r²SCAN gives tetragonal CrW4N5 (I4/m) (pressure: 3 GPa) a net moment of 0.3 μB per atom.